DFT results

| Compound | Space group | Case | Method | Remark | Result |
|---|---|---|---|---|---|
| SiO2-covered 4H-SiC(1-100) | - | C atom (bonded to 3 Si at 1.79 Å; 0.0 Å from the defect's centre; 1.2 Å into the 4H-SiC from the interface) at a C dangling bond (backed by three Si) (charge -1; 1.2 Å into the 4H-SiC from the interface) in a stack | r2SCAN ΔSCF on HSE06 geometries | atoms' shifts narrowly missed their lab check; one small model of the interface | C 1s core-level shift relative to the same atom in the defect-free structure -2.39 eV |
| single GeSe sheet adopting the SnS crystal structure | - | at -4% biaxial strain, uniform polarization reversal at fixed lattice, s is the path length over all atoms | r2SCAN+rVV10 | not checked against measurements | polar displacement of the metal atoms along the armchair direction at s = 0.14 Å 0.40 Å; polar displacement of the metal atoms along the armchair direction at s = 0.32 Å 0.27 Å; polar displacement of the metal atoms along the armchair direction at s = 0.49 Å 0.14 Å; polar displacement of the metal atoms along the armchair direction at s = 0.65 Å 0.03 Å; polar displacement of the metal atoms along the armchair direction at s = 0.86 Å 0.00 Å |
| bare (111) face of copper | - | RuO4 adsorbed on a full inhibitor layer of butanethiol (bound by BuSH → C4H9S* + ½ H2; 6.1 per nm²), A = 1.48 nm² per cell | optB88-vdW//r2SCAN+rVV10 | not checked against measurements; the adsorbed precursor is ionized, so this holds only at about one per cell | molecular adsorption energy (negative if bound) -0.94 eV |
| substitutional F at the O site in amorphous InGaZnO4 | - | on the O site with neighbors In (2.06 Å), Zn (2.16 Å), In (2.21 Å) and In (2.24 Å) in the pristine host | HSE06 (relaxed in HSE06) | a learned potential made the glass; not checked against measurements; one site in one model | reaction energy for filling the oxygen vacancy with ½F2 (charge state 0 → +1, Fermi level at the CBM, negative if favorable) -4.02 eV; reaction energy for filling the oxygen vacancy with ½F2 (charge state +2 → +1, Fermi level at the CBM, negative if favorable) -5.11 eV |
| aqueous equilibrium [Ge(C4H4O6)(OH)3(H2O)]⁻ ⇌ [Ge(C4H3O6)(OH)3]²⁻ + H2O + H⁺ | - | ligand, in any protonation state: L-tartrate | ωB97M-V/C-PCM//B3LYP-D4 with no outer waters and a literature proton hydration energy | the same calculation in ωB97M-V/SMD missed its lab check | ionisation constant pKa at 25 °C 2.5 |
| TiBr4* on Si-terminated TiSi2(021) (C49 phase, cell with a < c < b) | - | - | rev-vdW-DF2 | this method missed its lab check; some starts fell apart, so it may be short-lived | adsorption energy E_ads (negative = bound) -0.54 eV; E_form (ref. Ti(s), HBr(g), H2(g)) -5.42 eV |
| OSG network (SiCOH) of composition Si30C10O55H30 with a third as many CH3 groups as silicon atoms | - | reaction Si-O + H2O → Si-OH + H-O of one molecule with one Si-O bond, attack on the Si of an SiO4 unit at one 1.62 Å bond chosen for a low saddle point, leaving O shared by 2 Si with a bridging angle of 122° | rev-vdW-DF2 on r2SCAN+rVV10 geometries | barely checked against measurements; the glass is a bond-switching model; probably about 0.2 eV too low, to judge by coupled cluster on molecules | transition state energy E_TS (referenced to the free gas and pristine glass) 0.56 eV; barrier height from the molecule's lowest-energy configuration adjacent to the bond 0.94 eV |
| AlNi | Pm-3m, No. 221 | B trapped at a vacancy of Ni, B coordinated by 8 Al and 6 Ni | r2SCAN | not checked against measurements | ZPE-uncorrected E_bind(B_i–vacancy) with attraction taken as positive 1.32 eV; interstitial B–vacancy binding energy including zero-point energy (positive = attractive) 1.39 eV |
| amorphous ternary oxide containing indium and gallium in a mole ratio of 1 to 1 | - | O atom (bonded to 2 In and 1 Ga; 3.19 Å from the defect) at interstitial H (charge -1; as H on metal; nearest metals Ga at 1.7 Å, In at 2.0 Å, Ga at 3.3 Å, In at 3.3 Å and In at 3.4 Å) | HSE06 on r2SCAN geometries | such values missed their lab check; a learned potential made the glass; usually not the lowest form at this charge | ¹⁷O quadrupolar coupling constant C_Q 4.77 MHz |
| CH4 on clean β-Si3N4(0001) | - | molecularly adsorbed at 0.67 per nm² | RPBE-D3//r2SCAN+rVV10 | not checked against measurements; the surface is metastable, as it has a lower form; at best metastable, as a reacted form is lower in r2SCAN+rVV10 | adsorption energy (negative if bound) -0.25 eV |
| gaseous RhI4 | - | name: rhodium tetraiodide | CCSD(T)//ωB97X-D3(BJ) | not checked against measurements; a ground state's spin is unsure | adiabatic ionization energy (AIE) including structural rearrangement of the cation 8.68 eV; adiabatic EA 4.02 eV |
| gas-phase reaction ZrCl3(StBu) → ZrCl3 + StBu | - | - | a collision-limit estimate on r2SCAN-D4//PBE0-D3(BJ) | not checked against measurements | log10 of an upper bound on the high-pressure rate constant in s⁻¹ at 200 °C -19.6; log10 of an upper bound on the high-pressure rate constant in s⁻¹ at 300 °C -12.8; log10 of an upper bound on the high-pressure rate constant in s⁻¹ at 400 °C -8.1 |